DFT results

Within HSE, an O vacancy in a stack of amorphous HfO2 between Pt(111) electrodes (2.1 Å from the electrode's outer plane at interface 2, at a site bonded to 2 Hf + 1 Pt, 9.9×10¹³ per cm²) (remark: one site in one model; run without spin) is found to have an electrons donated by the defect to the electrode (Bader) of 0.93.
H on O's site in a stack of amorphous Al2O3 between W(110) electrodes with 6.2 more O per nm² (N = 8.8×10¹³ cm⁻², 1.5 Å from the electrode's outermost plane at interface 1, site with 1 Al and 3 W bonds) was studied in r²SCAN (remark: one site in one model; the defect moves or rebonds away from this site), where its electrons donated by the defect to the electrode (Bader) equals 0.63, its H–W bond length, the shortest bond of the H atom equals 1.76 angstrom and its Q_Bader(H) equals -0.61 e.
an oxygen vacancy in a TaN(001)/a-Al2O3/TaN(001) electrode stack (7.1 angstrom from the electrode's outer atomic plane at interface no. 1, inside non-crystalline Al2O3, bonding partners 3 Al, 8.0×10¹³ per square centimetre) was studied in HSE (remark: one site in one model; unstable Bader basins), where its electrons donated by the defect to the electrode (Bader) equals 0.00.
O_i in an W(110)/a-HfO2/W(110) stack (2.2 Å from the outermost atomic plane of the electrode at interface 2, 8.8×10¹³ cm⁻²) was studied in r²SCAN (remark: one site in one model; includes another atom's leaving its site), where its electrons donated by the defect to the electrode (Bader) equals -0.94, its O–Hf bond length, the shortest bond of the O atom equals 2.02 angstrom and its Q_Bader(O) equals -1.32 e.
H substituting for O in a Ti3AlC(001)/monoclinic HfO2(001)/Ti3AlC(001) stack (N = 7.5×10¹³ cm⁻², 1.6 Å from the electrode's outermost plane at interface 1, site with 2 Hf and 1 Ti bonds) was studied in r²SCAN (remark: one site in one model), where its electrons donated by the defect to the electrode (Bader) equals -0.13, its H–Ti bond length, the shortest bond of the H atom equals 1.81 angstrom and its Q_Bader(H) equals -0.78 e.
Mo on Hf's site in a stack of monoclinic HfO2(010) between Mo(110) electrodes (N = 9.4×10¹³ cm⁻², 2.2 Å from the electrode's outermost plane at interface 1, site with 1 Mo and 5 O bonds) was studied in r²SCAN (remark: one site in one model), where its electrons donated by the defect to the electrode (Bader) equals -1.02, its Mo–O bond length, the shortest bond of the Mo atom equals 2.02 angstrom and its Q_Bader(Mo) equals 0.80 e.
N on O's site in a stack of amorphous ZrO2 between TiN(001) electrodes with 5.2 more O per nm² (N = 8.6×10¹³ cm⁻², 2.0 Å from the electrode's outermost plane at interface 1, site with 1 Ti and 2 Zr bonds) was studied in LAK (remark: one site in one model), where its electrons donated by the defect to the electrode (Bader) equals -0.23 and its Q_Bader(N) equals -1.49 e.
Within r²SCAN, F on O's site in a stack of orthorhombic Hf0.5Zr0.5O2 between W(001) electrodes with 6.0 more O per nm² (N = 7.5×10¹³ cm⁻², 2.4 Å from the electrode's outermost plane at interface 1, site with 1 W and 2 Zr bonds) (remark: one site in one model) is found to have an electrons donated by the defect to the electrode (Bader) of 0.48, a F–Zr bond length, the shortest bond of the F atom of 2.05 angstrom and a Q_Bader(F) of -0.79 e.
F on O's site in a stack of amorphous Ta2O5 between TiN(001) electrodes with 5.2 more O per nm² (N = 8.6×10¹³ cm⁻², 2.0 Å from the electrode's outermost plane at interface 1, site with 1 Ta and 1 Ti bonds) was studied in LAK (remark: one site in one model), where its electrons donated by the defect to the electrode (Bader) equals 0.36 and its Q_Bader(F) equals -0.78 e.
Within r²SCAN, Ti_Al in the TiN(001)/a-Al2O3/TiN(001) stack with 5.2 excess O per nm² (N = 8.6×10¹³ cm⁻², 2.2 Å from the electrode's outermost plane at interface 1, site with 1 N and 5 O bonds) (remark: one site in one model) is found to have an electrons donated by the defect to the electrode (Bader) of 0.29, a Ti–O bond length, the shortest bond of the Ti atom of 1.85 angstrom and a Q_Bader(Ti) of 2.29 e.
Y_Al point defect in a-Al2O3 sandwiched by Mo(110) contacts (interface 1, 2.7 Å from the electrode's outermost plane, site with 4 O neighbours, 8.9×10¹³ per cm²) was studied in LAK (remark: one site in one model), where its electrons donated by the defect to the electrode (Bader) equals -0.35 and its Q_Bader(Y) equals 2.19 e.
Within GGA-PBEsol, interstitial N in a stack of orthorhombic Hf0.5Zr0.5O2 between TiN(111) electrodes (1.4 Å from the outermost atomic plane of the electrode at interface 1, 6.3×10¹³ cm⁻²) (remark: one site in one model) is found to have an electrons donated by the defect to the electrode (Bader) of -0.89 and a Q_Bader(N) of -1.73 e.
Within r²SCAN, H_i in an Pt(111)/a-ZrO2/Pt(111) stack (2.2 Å from the outermost atomic plane of the electrode at interface 1, 9.9×10¹³ cm⁻²) (remark: one site in one model) is found to have an electrons donated by the defect to the electrode (Bader) of 0.40, a H–O bond length, the shortest bond of the H atom of 0.980 angstrom and a Q_Bader(H) of 0.58 e.
Within r²SCAN, a V_O defect in the TiN(001)–m-HfO2(010)–TiN(001) sandwich (monoclinic HfO2 region, 4.4 Å away from the last atomic plane of the electrode at interface 1, bonded to 4×Hf, 9.4×10¹³ cm⁻²) (remark: one site in one model) is found to have an electrons donated by the defect to the electrode (Bader) of 0.02 and a shortest distance across the vacancy, Hf-Hf of 3.18 angstrom.
interstitial O in an Ru(0001)-electroded amorphous SiO2 stack with an areal O excess of 1.1 nm⁻² (1.2 Å from the outermost atomic plane of the electrode at interface 1, 10.5×10¹³ cm⁻²) was studied in LAK (remark: one site in one model), where its electrons donated by the defect to the electrode (Bader) equals -0.95 and its Q_Bader(O) equals -0.96 e.
Within LAK, an interstitial F atom in a stack of amorphous SiO2 between two Mo(110) electrodes, with 1.8 excess O atoms per nm² (1.7 Å from the outermost atomic plane of the electrode at interface 1, 8.9×10¹³ cm⁻²) (remark: one site in one model) is found to have an electrons donated by the defect to the electrode (Bader) of -0.70 and a Q_Bader(F) of -0.75 e.